Simulation summary

r2SCAN shifted to the HSE06 gap run on Ca2PF (Pmmn) finished: refractive index at 589 nm for light polarized along a = 2.81, index of refraction for b-polarized light (589 nm) = 2.67, RI at 589 nm (along c) = 2.51
r2SCAN+U shifted to the HSE06 gap run on ZrMnTlF7 (Cmcm) finished: refractive index at 589 nm for light polarized along a = 1.64, index of refraction for b-polarized light (589 nm) = 1.64, RI at 589 nm (along c) = 1.63
r2SCAN shifted to the HSE06 gap run on IrCa2K2O6 (C2/m) finished: principal refractive index at 589 nm (axis nearly normal to the ab plane) = 2.09, index of refraction at 4° to the a-axis for a wavelength of 589 nm = 2.23, index of refraction for b-polarized light (589 nm) = 2.35
r2SCAN+U shifted to the HSE06 gap run on Ni2CeF8 (C2/m) finished: principal refractive index at 589 nm (axis nearly normal to the ab plane) = 2.02, index of refraction at 10° to the a-axis for a wavelength of 589 nm = 2.10, index of refraction for b-polarized light (589 nm) = 2.16
r2SCAN+rVV10 shifted to the HSE06 gap run on PaBa2CsS5 (Immm) finished: refractive index at 589 nm for light polarized along a = 2.35, index of refraction for b-polarized light (589 nm) = 2.30, RI at 589 nm (along c) = 2.41
r2SCAN+rVV10 shifted to the HSE06 gap run on ZnK2Te2 (Ibam) finished: refractive index at 589 nm for light polarized along a = 2.27, index of refraction for b-polarized light (589 nm) = 2.31, RI at 589 nm (along c) = 2.41
r2SCAN+U shifted to the HSE06 gap run on Na3Ga3VO8 (C2/m) finished: principal refractive index at 589 nm (axis nearly normal to the ab plane) = 1.78, index of refraction for b-polarized light (589 nm) = 1.92, index of refraction at 8° to the a-axis for a wavelength of 589 nm = 1.98
r2SCAN shifted to the HSE06 gap run on Ti6Ca2O11N2 (Cm) finished: index of refraction at 24° to the a-axis for a wavelength of 589 nm = 2.26, refractive index at 34° from [001] at a wavelength of 589 nm = 2.42, index of refraction for b-polarized light (589 nm) = 2.58
r2SCAN+rVV10 shifted to the HSE06 gap run on Rb3SBr (Pnma) finished: refractive index at 589 nm for light polarized along a = 1.82, index of refraction for b-polarized light (589 nm) = 1.79, RI at 589 nm (along c) = 1.82
r2SCAN shifted to the HSE06 gap run on V3AuO9 (C2/c) finished: index of refraction for b-polarized light (589 nm) = 2.11, index of refraction at 56° to the a-axis for a wavelength of 589 nm = 2.19, refractive index at 24° from [001] at a wavelength of 589 nm = 2.33
r2SCAN shifted to the HSE06 gap run on ULa2N4 (Pbam) finished: refractive index at 589 nm for light polarized along a = 2.98, index of refraction for b-polarized light (589 nm) = 3.02, RI at 589 nm (along c) = 3.04
r2SCAN+rVV10 shifted to the HSE06 gap run on C20H32Cl2CuN4O12 (P-1) finished: index of refraction at 3° to the a-axis for a wavelength of 589 nm = 1.55, refractive index at 31° from [001] at a wavelength of 589 nm = 1.78, refractive index at 589 nm in a direction 23° from the b axis = 2.42
r2SCAN shifted to the HSE06 gap run on apatite-type Eu5P3O12Cl finished: ordinary refractive index at 589 nm = 1.85, RI at 589 nm (along c) = 1.86
r2SCAN+U shifted to the HSE06 gap run on FeGeSbO6 (P42nm) finished: ordinary refractive index at 589 nm = 2.07, RI at 589 nm (along c) = 2.17
r2SCAN shifted to the HSE06 gap+SOC run on UCs2F8 (Imm2) finished: refractive index at 589 nm for light polarized along a = 1.64, index of refraction for b-polarized light (589 nm) = 1.66, RI at 589 nm (along c) = 1.61
r2SCAN+U shifted to the HSE06 gap run on Cs2MnO4 (cesium manganate) (Cc) finished: index of refraction for b-polarized light (589 nm) = 2.03, index of refraction at 33° to the a-axis for a wavelength of 589 nm = 2.17, refractive index at 33° from [001] at a wavelength of 589 nm = 2.34
r2SCAN+U shifted to the HSE06 gap run on Co2Ba2F11 (P32) finished: ordinary refractive index at 589 nm = 1.58, RI at 589 nm (along c) = 1.63
r2SCAN+rVV10 shifted to the HSE06 gap run on C16H12N2S3 (P-1) finished: refractive index at 589 nm in a direction 33° from the b axis = 1.71, index of refraction at 21° to the a-axis for a wavelength of 589 nm = 2.02, refractive index at 13° from [001] at a wavelength of 589 nm = 2.15
r2SCAN+rVV10 shifted to the HSE06 gap run on C6H4ClCu2N5 (Cc) finished: index of refraction for b-polarized light (589 nm) = 1.84, principal refractive index at 589 nm (axis nearly normal to the ab plane) = 2.15, index of refraction at 6° to the a-axis for a wavelength of 589 nm = 2.50
r2SCAN+U shifted to the HSE06 gap run on CsAgNiF5 (Imma) finished: refractive index at 589 nm for light polarized along a = 1.78, index of refraction for b-polarized light (589 nm) = 1.99, RI at 589 nm (along c) = 2.11
r2SCAN shifted to the HSE06 gap run on Sn2Pt2VY (Pmn21) finished: refractive index at 589 nm for light polarized along a = 4.38, index of refraction for b-polarized light (589 nm) = 4.92, RI at 589 nm (along c) = 4.81
r2SCAN+rVV10 shifted to the HSE06 gap run on C17H18ClNO (P-1) finished: refractive index at 589 nm in a direction 33° from the b axis = 1.66, refractive index at 25° from [001] at a wavelength of 589 nm = 1.70, index of refraction at 50° to the a-axis for a wavelength of 589 nm = 1.96
r2SCAN+rVV10 shifted to the HSE06 gap run on PdCrN4H12O4 (I41/amd) finished: ordinary refractive index at 589 nm = 1.88, RI at 589 nm (along c) = 1.81
r2SCAN+rVV10 shifted to the HSE06 gap run on C18H24Br4I2S8 (C2/m) finished: index of refraction at 39° to the a-axis for a wavelength of 589 nm = 1.73, index of refraction for b-polarized light (589 nm) = 2.07, refractive index at 47° from [001] at a wavelength of 589 nm = 2.10
r2SCAN shifted to the HSE06 gap run on AgIrS2 (R-3m) finished: ordinary refractive index at 589 nm = 3.59, RI at 589 nm (along c) = 4.03
r2SCAN+rVV10 shifted to the HSE06 gap run on C9H13N5S2 (P-1) finished: refractive index at 44° from [001] at a wavelength of 589 nm = 1.62, refractive index at 589 nm nearly normal to the ac plane = 2.06, index of refraction at 28° to the a-axis for a wavelength of 589 nm = 2.19
r2SCAN shifted to the HSE06 gap run on lammerite-beta (copper arsenate) (P21/c) finished: refractive index at 12° from [001] at a wavelength of 589 nm = 1.93, index of refraction for b-polarized light (589 nm) = 1.95, index of refraction at 15° to the a-axis for a wavelength of 589 nm = 2.03; vs experiment: Cu3(AsO4)2 (lammerite, P21/c): refractive index 1.9 (at 589 nm)
r2SCAN+rVV10 shifted to the HSE06 gap run on TaCsOCl4 (C2) finished: index of refraction for b-polarized light (589 nm) = 1.92, refractive index at 54° from [001] at a wavelength of 589 nm = 1.97, index of refraction at 33° to the a-axis for a wavelength of 589 nm = 2.00
r2SCAN+U shifted to the HSE06 gap run on SnMnMg2O6 (R3) finished: ordinary refractive index at 589 nm = 2.22, RI at 589 nm (along c) = 2.23
r2SCAN+rVV10 shifted to the HSE06 gap run on ThSrRb2S4 (P2/m) finished: refractive index at 38° from [001] at a wavelength of 589 nm = 2.10, index of refraction for b-polarized light (589 nm) = 2.19, index of refraction at 20° to the a-axis for a wavelength of 589 nm = 2.21
r2SCAN+rVV10 shifted to the HSE06 gap run on C12H16AgClN4O6 (P-421c) finished: ordinary refractive index at 589 nm = 1.58, RI at 589 nm (along c) = 1.65
r2SCAN shifted to the HSE06 gap run on VInCu2S4 (Ama2) finished: refractive index at 589 nm for light polarized along a = 3.31, index of refraction for b-polarized light (589 nm) = 3.33, RI at 589 nm (along c) = 3.30